[r2SCAN+rVV10] germanium(II) oxide (GeO) (P4/nmm): V/N = 13.6 Å3/atom
[vdW-DF-C09] PbGeBr₆ (P312): calculated Eg^dir = 0.881 eV
[DFT (PBEsol)] Zr₂Ga₃Al₃ (I4̄m2), (001) in-plane biaxial strain of +1.6%: V/N = 17.2 Å3/atom
[r2SCAN meta-GGA] WNbS2Se2 (P3m1): density of states N(E) averaged over approximately EF ± 0.2 eV = 0.453 states/eV per atom